Calculated properties

Compound, Space group, System, Functional, Result
AgTl2AlF6, Fm-3m, -, DFT-HSE06, computed lowest direct band-gap energy E_dir 4.987 eV
Cs4TlCl5, I4, +1.2% [100] uniaxial strain, DFT-r2SCAN, static εr 8
Ti2RhPtZn2, P-6m2, -, PET-OMat-S (machine-learned potential), formation energy -0.6 eV atom⁻¹
TiPtPd2, P4/mmm, -, DFT-PBEsol, atomic volume 15 A^3/atom